DFT results

At the ωB97M-V//ωB97X-D3(BJ) level, gaseous ZnS (name: zinc monosulfide) shows a change in the cation's energy on relaxing from the neutral's geometry of -0.05 eV and a change in the anion's energy on relaxing from the neutral's geometry of -0.04 eV. According to PBEsol, decohesion at a (0001) layer of interstitial hydrogen atoms in hexagonal Co (cobalt) in P6₃/mmc, hexagonal (38.25 H atoms/nm² (2 per primitive in-plane cell), charge-neutral supercell, cleaved between atomic layers 1.98 Å apart) (remark: not checked against measurements) has a relaxed work of separation (both faces together) of 1.432 J/m².